DFT results

CuV(PO4)2 (P-1); HSE (remark: with a line 86% as strong at 904 cm⁻¹); HSE06 frequency of the most intense IR mode: 952 cm⁻¹
Sr2Mn3O8 (C2/m); HSE (remark: with a line 99% as strong at 389 cm⁻¹); HSE06 frequency of the most intense IR mode: 403 cm⁻¹
ScInS3 (Cmc21); HSE06+D3 (remark: with a line 91% as strong at 273 cm⁻¹); HSE06 frequency of the most intense IR mode: 283 cm⁻¹
Ag2CrF8 (P-1); HSE (remark: relaxed again to an a axis 16% longer than its try's, with a line 84% as strong at 556 cm⁻¹); HSE06 frequency of the most intense IR mode: 531 cm⁻¹
Mn7F16 (R-3); HSE (remark: with a line 82% as strong at 362 cm⁻¹); HSE06 frequency of the most intense IR mode: 598 cm⁻¹
Ag2NiMnO4 (P2/c); HSE; HSE06 frequency of the most intense IR mode: 434 cm⁻¹; maximum IR mode intensity calculated with HSE06: 1619 km/mol per formula unit; volume-normalized sum of all IR mode intensities calculated with HSE06: 54.14 km/mol per Å³; fraction of the total IR intensity in the strongest line (HSE06): 32 %; maximum phonon frequency ω_max at Γ (HSE06, no NAC): 668 cm⁻¹
InGa2N3 (Cmc21); HSE (remark: with a line 92% as strong at 485 cm⁻¹); HSE06 frequency of the most intense IR mode: 524 cm⁻¹
Cd2Mn3O8 (C2/m); HSE (remark: with a line 85% as strong at 500 cm⁻¹); HSE06 frequency of the most intense IR mode: 419 cm⁻¹
MgZnTi2O6 (R3); HSE (remark: with a line 92% as strong at 434 cm⁻¹); HSE06 frequency of the most intense IR mode: 531 cm⁻¹